Calculated properties

We ran HSE06 on an O vacancy with one H 2.6 Å away (charge 0; as H on metal; the missing O was bonded to 4 In; the metals nearest to the vacant site are In at 2.1 Å, In at 2.2 Å, In at 2.6 Å, In at 2.7 Å and Ga at 3.6 Å) in low-density a-InGaZnO4 (ρ = 5.53 g/cm³) (remark: not checked against measurements; a learned potential made the glass) and found that its energy relative to the mean of the two neighbouring charge states (positive if this form is never stable) is 1.04 eV. We ran HSE06 on an O vacancy holding one H (charge 0; as H on metal; the missing O was bonded to 1 Ga and 3 Zn; nearest metals Zn at 1.5 Å, Ga at 2.0 Å, Zn at 2.5 Å, Ga at 3.1 Å and Zn at 3.1 Å) in amorphous In-Ga-Zn oxide (In:Ga:Zn = 1:3:6) (remark: not checked against measurements; a learned potential made the glass) and found that its energy relative to the mean of the two neighbouring charge states (positive if this form is never stable) is 1.72 eV.